First-principles data

amorphous Ga-Zn oxide (Ga:Zn = 1:1), Ga atom (neighbours O at 1.82, 1.93 and 1.94 Å; H at 1.54 Å; nearest metal Zn at 3.09 Å; 1.54 Å from the defect) at an O vacancy holding one H (charge +1; as H on metal; the missing O was bonded to 2 Ga and 1 Zn; nearest metals Ga at 1.8 Å, Ga at 2.7 Å, Zn at 3.0 Å, Zn at 3.5 Å and Ga at 3.6 Å) by HSE06 ΔSCF on r2SCAN geometries (remark: not checked against measurements; a learned potential made the glass; without the cell's charged background, about 0.2 eV higher per unit of positive charge) -> Ga 2p chemical shift in binding energy, referenced to the average of all Ga sites in the defect-free film 0.44 eV
substitutional Pb on the Sn site in freestanding 1T-SnSe<sub>2</sub> monolayer by r2SCAN+rVV10 (remark: a lower bound, as the guest's own compounds aren't counted; not checked against measurements) -> E<sub>f</sub> (q = 0, Sn-rich, μ_Pb = μ(fcc Pb)) 1.08 eV, E<sub>f</sub> (q = 0, Se-rich, μ_Pb = μ(fcc Pb)) -0.03 eV
a Si dangling bond (backed by two C and one N) with Sb in place of the Si near the interface of nitrided SiO2 on 4H-SiC(11-20), 0.7 Å into the 4H-SiC from interface 1 by TASK (remark: one site in one model; one charge is only metastable; its depth differs with its charge; the same calculation in HSE06 missed its lab check) -> thermodynamic charge-state transition energy (-1/-2) measured from the valence band top of 4H-SiC 3.70 eV
monoclinic ZrO2 (P21/c), Cl on O's site next to La on Zr's site, charge -1, spin 1/2, on the O site with 3 Zr at a mean 2.09 Å, about C1 symmetry, nucleus: O with 4 Zr at 2.11 to 2.38 Å, 2.13 Å from the atom with the most spin by DD-PBE0 on HSE06 geometries -> ¹⁷O A<sub>iso</sub> 2.31 MHz, electron–nuclear dipolar coupling constant T for ¹⁷O (A∥ = A<sub>iso</sub> + 2T) -5.92 MHz, N↑ − N↓ in the atom's Voronoi cell 0.066 electrons
dissociation of CHCHC* into CCHC* and H* on the Si-terminated HfSi(210) surface (lattice parameters b < c < a) by optB88-vdW//rev-vdW-DF2 (remark: not checked against measurements) -> reaction energy relative to isolated adsorbed species, without coadsorbate interactions 0.61 eV
amorphous In-Zn oxide (In:Zn = 1:5), O atom (bonded to 1 In and 3 Zn; 2.98 Å from the defect) at an O vacancy holding one H (charge -1; as H on metal; the missing O was bonded to 1 In and 3 Zn; nearest metals Zn at 1.9 Å, Zn at 2.0 Å, Zn at 2.1 Å, In at 2.6 Å and Zn at 3.1 Å) by DFT-r2SCAN (remark: not checked against measurements; a learned potential made the glass; metals trap two of the electrons, and in HSE06 such forms are almost never as stable as charge +1; without the cell's charged background, about 0.2 eV higher per unit of positive charge; with the core hole its sign may differ) -> O 1s binding energy shift in the initial-state approximation, relative to the O mean in the pristine film -0.13 eV, O 1s binding energy shift in the initial-state approximation, relative to the same atom without the defect -0.02 eV
AlN, defect pair of substitutional yttrium on the aluminum site and substitutional titanium on the aluminum site, most stable configuration of each charge state by DD-r2SCAN (remark: not checked against measurements) -> (0/−) thermodynamic transition level above the valence band edge 5.35 eV, pressure coefficient of ε(0/-1) − E<sub>V</sub> 14 meV/GPa, linear pressure coefficient of E<sub>CBM</sub> − ε(0/-1) 30 meV/GPa
monoclinic HfO<sub>2</sub>, defect pair of a copper interstitial defect and substitutional carbon on the oxygen site, charge 0, spin 1/2, on the O site with 4 Hf at a mean 2.20 Å, about C1 symmetry, nucleus: Cu with 1 C at 1.87 Å, 2 O at 1.91 to 1.98 Å and 3 Hf at 2.59 to 2.72 Å, part of the defect, 1.87 Å from the atom with the most spin by DD-PBE0 on HSE06 geometries -> N↑ − N↓ in the atom's Voronoi cell 0.114 electrons
amorphous indium-gallium oxide (1:1 In:Ga), O atom (neighbours Ga at 1.83 Å (which has 4 O), Ga at 2.01 Å (6 O), In at 2.11 Å (5 O)), melt-quench model no. 5, without defects, 1 eV smearing, energy calibration from the experimental ZnO peak position by r2SCAN with a full core hole (remark: such values missed their lab check; a learned potential made the glass) -> O K-edge XANES peak energy (peak 5 of 5) 542.5 eV
4H-SiC (P6<sub>3</sub>mc), defect pair of a hydrogen interstitial defect and substitutional vanadium on the silicon site, at the k site of Si, total magnetic moment 1 μ_B for q = +1 and 2 μ_B for q = 0 by DD-r2SCAN (remark: such values missed their lab check) -> Franck–Condon energy E<sub>FC</sub> in final charge state +1, from the ground-state geometry of initial charge state 0 0.50 eV, HR factor, q = +1, starting at the q = 0 geometry 13, energy of the effective phonon mode at charge +1, 1D configuration coordinate for the +1/0 transition 33 meV, Franck–Condon energy E<sub>FC</sub> in final charge state 0, from the ground-state geometry of initial charge state +1 0.52 eV, HR factor, q = 0, starting at the q = +1 geometry 15, energy of the effective phonon mode at charge 0, 1D configuration coordinate for the +1/0 transition 30 meV
amorphous InGaZnO4, In atom (neighbours O at 2.05, 2.08, 2.13, 2.15 and 2.20 Å; nearest metal Zn at 2.98 Å; 3.14 Å from the defect) at an O vacancy holding one H (charge 0; as H on metal; the missing O was bonded to 1 In, 1 Ga and 2 Zn; nearest metals Zn at 2.0 Å, Zn at 2.0 Å, Ga at 2.5 Å, In at 2.6 Å and Ga at 3.3 Å) by HSE06 on r2SCAN geometries (remark: not checked against measurements; a learned potential made the glass; this method's Ga and In couplings were 30 to 70% too small in two measured radicals; the isotropic part lacks core polarization; this form is never the stable one in HSE06) -> isotropic part of the ¹¹⁵In hyperfine tensor 40.3 MHz, ¹¹⁵In A-tensor principal value (smallest by absolute value) 36.8 MHz, ¹¹⁵In hyperfine interaction along the principal axis of second-strongest coupling 37.1 MHz, A<sub>max</sub>(¹¹⁵In) (hyperfine principal value of largest magnitude) 47.0 MHz
MeOH adsorbed on zinc-blende ZnS(110), with one H2S for each top Zn, a third of them split into SH and H, coverage 0.82 per nm², intact by r2SCAN+rVV10 (remark: the surface is metastable, as it has a lower form) -> net charge of the adsorbed species by Bader partitioning -0.01 e, vacuum-level change caused by the adsorbate -0.38 eV
the reaction Ir(hfac)(CO)2* → Ir(hfac)(CO)* + CO* on Ir(211) precovered with 4.4 Al per nm², 1.82 nm² cell, hfac: hexafluoroacetylacetonate by RPBE//rev-vdW-DF2 (remark: the clean surface's value is doubtful) -> transition-state energy relative to that on the clean surface, both referenced to the gas phase -1.16 eV
amorphous-phase In<sub>2</sub>O<sub>3</sub>, In atom (bonded to 5 O; 3.40 Å from the defect) at interstitial H (charge -1; as a hydroxyl; nearest metals In at 2.5 Å, In at 2.6 Å, In at 2.8 Å, In at 2.8 Å and In at 3.0 Å) by DFT-r2SCAN (remark: not checked against measurements; a learned potential made the glass; it may ionize in a larger cell; metals trap two of the electrons, and in HSE06 such forms are almost never as stable as charge +1; includes a lasting rearrangement of the glass; without the cell's charged background, about 0.2 eV higher per unit of positive charge; with the core hole its sign may differ) -> In 1s binding energy shift in the initial-state approximation, relative to the In mean in the pristine film -0.06 eV, In 1s binding energy shift in the initial-state approximation, relative to the same atom without the defect 0.15 eV
a single B adatom on Zn(0001) by r2SCAN+rVV10 (remark: not checked against measurements; the adatom is metastable, as it's lower once it enters or rearranges the surface; the adatom is partly embedded, or the surface buckles under it) -> adsorption energy relative to the free atom (negative = bound) -3.128 eV
a parallel bilayer of GaSe-type AlS on HfS2 in AbC AbbA stacking, sites lettered from the bottom, anions in capitals, strained to a common lattice by HSE06-D3(BJ) on r2SCAN+rVV10 geometries (remark: not checked against measurements) -> potential step (top vacuum minus bottom vacuum) 34.3 mV